Simulation summary

Compound & Symmetry & Functional & Result \\
\hline
Pt8Cu2Au & #12 & DFT-r2SCAN & atomic volume 14.9 Å³/atom \\
Sr2Mg3Au6 & #167 & DFT-r2SCAN & average volume of strontium atoms by Bader partitioning 19.2 Å³; average volume of magnesium atoms by Bader partitioning 6.8 Å³; average volume of gold atoms by Bader partitioning 30.8 Å³ \\